formula	system	method	remark	result
Ia-3 In2O3 with 4.8×10²⁰ Cl atoms/cm³ occupying 1.04% of the O positions	periodic array of neutral dopants, at the undoped r2SCAN lattice, no spin-orbit coupling	TASK on r2SCAN geometries	not checked against measurements	number of free electrons per dopant atom 1
InN (space group P6_3mc) doped with 8.9×10²⁰ cm⁻³ of S replacing 2.78% of the N atoms	periodic array of neutral dopants, at the undoped r2SCAN lattice, no spin-orbit coupling	HSE06 on r2SCAN geometries	not checked against measurements	number of free electrons per dopant atom 1; calculated host bandgap before doping 0.660 eV
Ti_Ga-doped α-Ga2O3 (R-3c) at 3.12% Ga-site occupancy (1.3×10^21 cm^-3)	periodic array of neutral dopants, at the undoped r2SCAN lattice, site symmetry 1, no spin-orbit coupling	r2SCAN	not checked against measurements; another form is close in energy, and other methods may prefer it; one dopant per cell can't show mixed charge states; dopant states pin the Fermi level, so the carrier count is an estimate	number of free electrons per dopant atom 0.03
cubic SrTiO3 (Pm-3m) doped with W on 12.5% of the Ti sites (2.1×10²¹ cm⁻³)	periodic array of neutral dopants, at the undoped r2SCAN lattice, no spin-orbit coupling	r2SCAN	not checked against measurements	number of free electrons per dopant atom 2
BP (F-43m) at 3.12% Sn occupancy of the B site (1.3×10²¹ Sn atoms per cm³)	periodic array of neutral dopants, at the undoped r2SCAN lattice, no spin-orbit coupling	TASK on r2SCAN geometries	not checked against measurements	number of free electrons per dopant atom 1
ZnSe (F-43m) at 6.25% I occupancy of the Se site (1.4×10²¹ I atoms per cm³)	periodic array of neutral dopants, at the undoped r2SCAN lattice, no spin-orbit coupling	r2SCAN	not checked against measurements	number of free electrons per dopant atom 1
F-43m CdTe containing 9.0×10²⁰ cm⁻³ of I_Te defects (6.25% of Te sites)	periodic array of neutral dopants, at the undoped r2SCAN+rVV10 lattice, no spin-orbit coupling	TASK on r2SCAN geometries	not checked against measurements	number of free electrons per dopant atom 1
Ti-doped ZnO (P63mc, 6.25% of Zn sites substituted, 2.6×10²¹ cm⁻³)	periodic array of neutral dopants, at the undoped r2SCAN lattice, site symmetry m, no spin-orbit coupling	LAK on r2SCAN geometries	not checked against measurements; another form is close in energy, and other methods may prefer it; one dopant per cell can't show mixed charge states	number of free electrons per dopant atom 1
F-43m InSb containing 9.0×10²⁰ cm⁻³ of Si_In defects (6.25% of In sites)	periodic array of neutral dopants, at the undoped r2SCAN+rVV10 lattice, no spin-orbit coupling	HSE06 on r2SCAN geometries	not checked against measurements	number of free electrons per dopant atom 1; calculated host bandgap before doping 0.315 eV
MgZnO2 (Pmc21) with Al on 3.12% of the Zn sites (6.6×10²⁰ cm⁻³)	ordered alloy, periodic array of neutral dopants, at the undoped r2SCAN lattice, no spin-orbit coupling	LAK on r2SCAN geometries	not checked against measurements	number of free electrons per dopant atom 1
3C polytype of SiC (F-43m) with selenium substituting for 3.12% of the carbon at a dopant density of 1.5×10²¹ cm⁻³	periodic array of neutral dopants, at the undoped r2SCAN lattice, no spin-orbit coupling	LAK on r2SCAN geometries	not checked against measurements	number of free electrons per dopant atom 2
F-43m BP containing 6.7×10²⁰ cm⁻³ of C_B defects (1.56% of B sites)	periodic array of neutral dopants, at the undoped r2SCAN lattice, no spin-orbit coupling	r2SCAN	not checked against measurements	number of free electrons per dopant atom 1
BAs (F-43m) at 6.25% S occupancy of the As site (2.3×10²¹ S atoms per cm³)	periodic array of neutral dopants, at the undoped r2SCAN lattice, no spin-orbit coupling	TASK on r2SCAN geometries	not checked against measurements	number of free electrons per dopant atom 1
γ-InSe (R3m) with Br on 3.12% of the Se sites (5.3×10²⁰ cm⁻³)	bulk layered crystal, periodic array of neutral dopants, site beside 3 In (in its layer's upper half, along z), at the undoped r2SCAN+rVV10 lattice, site symmetry 3m, no spin-orbit coupling	TASK on r2SCAN+rVV10 geometries	not checked against measurements; another form is close in energy, and other methods may prefer it	number of free electrons per dopant atom 1
H-doped MgZnO2 (Pmc2₁) with 1.56% of the O sites replaced by H (6.6×10²⁰ cm⁻³)	ordered alloy, periodic array of neutral dopants, site beside 2 Mg and 2 Zn, at the undoped r2SCAN lattice, site symmetry m, no spin-orbit coupling	r2SCAN	not checked against measurements; another form is close in energy, and other methods may prefer it	number of free electrons per dopant atom 1
2H-WSe2 (space group P63/mmc) doped with 2.0×10²¹ cm⁻³ bromine occupying 6.25% of the selenium sites	bulk layered crystal, periodic array of neutral dopants, at the undoped r2SCAN+rVV10 lattice, no spin-orbit coupling	TASK on r2SCAN+rVV10 geometries	not checked against measurements	number of free electrons per dopant atom 1
ZnO (space group P6_3mc) doped with 5.9×10²⁰ cm⁻³ of Y replacing 1.39% of the Zn atoms	periodic array of neutral dopants, at the undoped r2SCAN lattice, no spin-orbit coupling	LAK on r2SCAN geometries	not checked against measurements	number of free electrons per dopant atom 1
hexagonal wurtzite CdS (P6₃mc) containing 2.8×10²⁰ Br per cm³ on S sites, 1.39% of them	periodic array of neutral dopants, at the undoped r2SCAN+rVV10 lattice, no spin-orbit coupling	r2SCAN	not checked against measurements	number of free electrons per dopant atom 1
InGaZnO4 (R3m) with La on 11.1% of the Zn sites (1.4×10²¹ cm⁻³)	crystal with Ga and Zn in separate layers, periodic array of neutral dopants, at the undoped r2SCAN lattice, no spin-orbit coupling	TASK on r2SCAN geometries	not checked against measurements	number of free electrons per dopant atom 1
InGaZnO4 (R3m) with Ta on 4% of the Ga sites (4.9×10²⁰ cm⁻³)	crystal with Ga and Zn in separate layers, periodic array of neutral dopants, at the undoped r2SCAN lattice, no spin-orbit coupling	r2SCAN	not checked against measurements	number of free electrons per dopant atom 2
CdTe (F-43m) with Al on 6.25% of the Cd sites (9.0×10²⁰ cm⁻³)	periodic array of neutral dopants, at the undoped r2SCAN+rVV10 lattice, no spin-orbit coupling	r2SCAN	not checked against measurements	number of free electrons per dopant atom 1
crystalline InGaZnO4 (R3m) at a substitutional Ta doping level of 1.4×10²¹/cm³ (Zn-site fraction 11.1%)	crystal with Ga and Zn in separate layers, periodic array of neutral dopants, at the undoped r2SCAN lattice, site symmetry m, no spin-orbit coupling	LAK on r2SCAN geometries	not checked against measurements; another form is close in energy, and other methods may prefer it; one dopant per cell can't show mixed charge states	number of free electrons per dopant atom 2
Sb-doped Zn2SnO4 (P4122) with 3.12% of the Zn sites substituted (7.7×10²⁰ cm⁻³)	periodic array of neutral dopants, site beside 4 O, at the undoped r2SCAN lattice, site symmetry 2, no spin-orbit coupling	r2SCAN	not checked against measurements; one dopant per cell can't show mixed charge states	number of free electrons per dopant atom 1
Zn2SnO4 (P4122):Cl_O 6.25%, 3.1×10²¹ cm⁻³	periodic array of neutral dopants, site beside 3 Zn and 1 Sn, at the undoped r2SCAN lattice, no spin-orbit coupling	HSE06 on r2SCAN geometries	not checked against measurements	number of free electrons per dopant atom 1; calculated host bandgap before doping 3.228 eV
Se-doped InN (P63mc, 6.25% of N sites substituted, 2.0×10²¹ cm⁻³)	periodic array of neutral dopants, at the undoped r2SCAN lattice, no spin-orbit coupling	LAK on r2SCAN geometries	not checked against measurements	number of free electrons per dopant atom 1
anatase TiO2:Cl (I41/amd) with Cl_O on 0.781% of O sites, 4.6×10²⁰ cm⁻³	periodic array of neutral dopants, at the undoped r2SCAN lattice, site symmetry m, no spin-orbit coupling	r2SCAN	not checked against measurements; another form is close in energy, and other methods may prefer it	number of free electrons per dopant atom 1
crystalline InGaZnO4 (R3m) at a substitutional Tl doping level of 1.4×10²¹/cm³ (Zn-site fraction 11.1%)	crystal with Ga and Zn in separate layers, periodic array of neutral dopants, at the undoped r2SCAN lattice, no spin-orbit coupling	r2SCAN	not checked against measurements; one dopant per cell can't show mixed charge states	number of free electrons per dopant atom 1